Q: What does DFT (r2SCAN) give for MnFe8Pt3Pd4 (P4mm, #99) (on the lattice of MnFe8Co3Pd4)?
A: The N(E) within ~0.4 eV of EF is 0.676 states/eV per atom, the spin polarisation in the vicinity of the Fermi level is -60.92 % and the maximum spin magnetic moment on a single atom is 3.253 μ_B.

Q: What does DFT (r2SCAN) give for ordered SrMgSi0.5Ge0.5 (P21/m, #11)?
A: The N(E) within ~0.4 eV of EF is 0.081 states/eV per atom and the total energy with respect to the P4mm-ordered phase is -0.022 meV atom⁻¹.

Q: What does PBEsol+D3 give for AsSe (arsenic monoselenide) (Cmc21, #36) (at 4.5 GPa)?
A: The N(E) within ~0.4 eV of EF is 0.363 states/eV per atom.

Task: estimate the r2SCAN+D3(BJ) result for ordered SnS0.2SeTe0.8 (P3m1, #156) (+2% biaxial strain in the (0001) plane, other dimensions held).
Answer: N(E) within ~0.4 eV of EF 0.218 states/eV per atom, total energy per atom referenced to zero strain 7.442 meV atom⁻¹ and mean in-plane stress (negative in compression) 2.112 GPa

Q: What does vdW-DF2 give for CaZn7O12 (Im-3) (+1% biaxial strain in the (001) plane)?
A: The N(E) within ~0.4 eV of EF is 0.837 states/eV per atom.

Q: What does DFT (r2SCAN) give for CuFe6Ni7 (P4/mmm, #123) (at 1.5 GPa)?
A: The N(E) within ~0.4 eV of EF is 0.649 states/eV per atom, the spin polarisation in the vicinity of the Fermi level is -57.77 % and the maximum spin magnetic moment on a single atom is 2.924 μ_B.

Q: What does rev-vdW-DF2 give for NbS2 (niobium(IV) sulfide) (P63/mmc, #194)?
A: The N(E) within ~0.4 eV of EF is 0.591 states/eV per atom.

Q: What does MS0 give for WTa3Te8 (P-6m2, #187) (at 8 GPa)?
A: The N(E) within ~0.4 eV of EF is 0.588 states/eV per atom.

Q: What does r2SCAN+D3(BJ) give for Mo10B4AsP (I422) (+2% uniaxial strain along [100], other dimensions held)?
A: The N(E) within ~0.4 eV of EF is 0.646 states/eV per atom, the total energy per atom referenced to zero strain is 7.213 meV atom⁻¹ and the σ (uniaxial, tension positive) is 8.952 GPa.

Task: estimate the N12-SX result for Nb2Re2S5Te3 (P3m1) (+2% biaxial strain in the (0001) plane).
Answer: N(E) within ~0.4 eV of EF 0.490 states/eV per atom

Q: What does vdW-DF-cx give for LaY2O4 (Cmcm, #63)?
A: The N(E) within ~0.4 eV of EF is 0.227 states/eV per atom.

Q: What does DFT (r2SCAN) give for Ba7Y3O2 (Cmmm, #65) (on the lattice of Ba7In3O2)?
A: The N(E) within ~0.4 eV of EF is 1.338 states/eV per atom, the isotropic shear modulus μ (Hill approximation) is 10.78 GPa, the modulus of elasticity (Hill average) is 28.70 GPa, the Poisson's ratio from the Hill-averaged bulk and shear moduli is 0.332, the aggregate compressional wave velocity VP is 2.869 km s⁻¹ and the transverse elastic wave velocity in the polycrystal is 1.440 km s⁻¹.

Task: estimate the DFT (r2SCAN) result for PbSnO3 (lead metastannate) (Fd-3m, #227).
Answer: N(E) within ~0.4 eV of EF 0.652 states/eV per atom

Q: What does r2SCAN+SOC give for Zn2SbTi3O8 (R-3m, #166) (-1% biaxial strain in the (10-10) plane)?
A: The N(E) within ~0.4 eV of EF is 0.359 states/eV per atom.

Task: estimate the DFT (r2SCAN) result for HfTi4N (C2/c).
Answer: N(E) within ~0.4 eV of EF 0.825 states/eV per atom

Task: estimate the HISS result for NpAlGa (P6/mmm) (+1.2% biaxial strain in the (0001) plane) (remark: doubtful: the cells may be in different spin or electronic states, so their differences needn't come from the stated change).
Answer: N(E) within ~0.4 eV of EF 0.426 states/eV per atom, spin polarisation in the vicinity of the Fermi level 6.41 % and maximum spin magnetic moment on a single atom 3.908 μ_B